Computed values

Calculations on the Na–Al pair (neutral atoms, isolated) (lowest state found, E(AB) − E(A) − E(B)) with scalar-relativistic r2SCAN (remark: not checked against measurements) yield an interaction energy (2.4 Å apart) of -0.221 eV and an interaction energy (2.6 Å apart) of -0.547 eV. Calculations on As on Si's site next to Pt on Si's site in diamond cubic Si in Fd-3m (charge 0, spin 1/2, about Cs symmetry, nucleus: Si with 4 Si at 2.35 to 2.36 Å, 5.95 Å from the atom with the most spin, mean of 2 alike) with PBEsol on HSE06 geometries yield a net spin on the atom (in its Voronoi cell) of 0.032 electrons. With r2SCAN + transition-state theory with r2SCAN vibrations, we obtain for AuAl in P21/m (0.2 at.% excess Au, cell with β = 92°) (remark: this method missed its lab check on diffusion in compounds; a lower path may exist) a Arrhenius activation energy at 300 °C of the net-transport (not tracer) diffusivity of Au (along b) of 0.82 eV, a log10 of the net-transport (not tracer) diffusivity of Au in cm²/s at 100 °C (along b) of -17.0, a log10 of the net-transport (not tracer) diffusivity of Au in cm²/s at 300 °C (along b) of -13.1, a log10 of the net-transport (not tracer) diffusivity of Au in cm²/s at 400 °C (along b) of -12.0, a prefactor of the net-transport (not tracer) diffusivity of Au (along b) of 1e-06 cm²/s and an activation volume of the net-transport (not tracer) diffusivity of Au (along b) of 0.64 atomic volumes. With DD-PBE0, we obtain for N-doped amorphous In-Ga-O (one N_O, In:Ga = 2:1) (O site originally coordinated by Ga (1.90 Å) and three In (2.14, 2.20, 2.43 Å), E<sub>F</sub> at the CBM, referenced to ½N<sub>2</sub> and ½O<sub>2</sub>) (remark: a learned potential made the glass; not checked against measurements, and a related check on crystals missed; a single hole may be bound too weakly; one site in one model) a formation energy (charge 0) of 4.95 eV. Calculations on the aqueous conversion of [Bi(HO2)(OH)(H2O)3]⁺ (roughly square pyramidal, singlet, ligand bound by 1 O, protonated at O) to [Bi(HO2)(OH)(H2O)4]⁺ (octahedral, singlet, ligand bound by 1 O, protonated at O) (balanced by liquid water; ligand, in any protonation state: peroxide) with PBE0-D3(BJ)/SMD//B3LYP-D4 with no outer waters (remark: not checked against measurements) yield a standard Gibbs energy change at 25 °C of 14.8 kJ/mol. With a collision-limit estimate on ωB97M(2)//PBE0-D3(BJ), we obtain for the gas-phase reaction AlH3(AsH3) → AlH3 + AsH3 (remark: not checked against measurements) a log10 of an upper bound on the high-pressure rate constant in s⁻¹ (200 °C) of 11.3, a log10 of an upper bound on the high-pressure rate constant in s⁻¹ (300 °C) of 12.1 and a log10 of an upper bound on the high-pressure rate constant in s⁻¹ (400 °C) of 12.6. With ωB97M-V//r2SCAN+rVV10, we obtain for the reaction O-Ru(C5H5)* + HCOOH → O-Ru(O2CH)* + CpH (co-reactant's ligand exchange; following O-H* + RuCp2 → O-Ru(C5H5)* + CpH; the grafted Ru is bonded to one O and one OH of the surface) on low-cristobalite SiO<sub>2</sub>(101) with 4.9 single silanol groups per square nanometre (1.63 nm² simulation cell) (remark: not checked against measurements; other bonds change too) a reaction energy (from the separated reactants to the separated products) of 1.64 eV. Calculations on the reaction MoCl5 → MoCl5* (between the inhibitors) at a full inhibitor layer of hexanethiol (bound by HexSH → C6H13S* + ½ H2; 6.1 per nm²), less one molecule per cell, on pristine W(110) (1.48 nm² periodic slab model) with optB88-vdW//r2SCAN+rVV10 (remark: not checked against measurements; the inhibitors move aside, over an unknown barrier; the reference layer relaxed to a lower form; the top may be a constrained point on the way into the layer) yield a transition-state energy (relative to the separated reactants) of -0.44 eV. Calculations on an O atom (bonded to 2 In and 1 Ga; 3.32 Å from the defect) at an O vacancy (charge +2; the missing O was bonded to 4 In; nearest metals In at 2.1 Å, In at 2.2 Å, In at 2.5 Å, In at 2.7 Å and Ga at 3.7 Å) in amorphous In-Ga oxide (In:Ga = 1:1) with r²SCAN (remark: such values missed their lab check; a learned potential made the glass) yield a quadrupole coupling C_Q of ¹⁷O of 4.59 MHz and a field-gradient asymmetry η of 0.34. Calculations on a defect pair of hydrogen at an interstitial site and oxygen-site carbon in monoclinic zirconium dioxide (charge +3, at a 3-fold site of O, C1 symmetry, local vibrational mode: the 2nd highest of 5, a bend or wag of H across its bond to C) with r²SCAN yield a share of the mode's kinetic energy (on the defect's H) of 0.93, a share of the mode's kinetic energy (on the defect's C) of 0.04 and a share of the mode's kinetic energy (on an O 1.44 Å from the defect's C) of 0.03. With r2SCAN+rVV10, we obtain for the GaN(10-10)-supported Ta_2 cluster (bare support) (without surface reaction) (remark: this method missed its lab check; rests on an intact structure that is metastable against reacting with the surface) an energy of the heaped or upright form less the flat-lying form of 2.92 eV. With rev-vdW-DF2, we obtain for the surface reaction CHCHO_ads → C<sub>2</sub>H<sub>2</sub>_ads + O_ads on single-crystal Ir(211) (remark: this method missed its lab check) an activation barrier from the adsorbed reactant of 0.95 eV.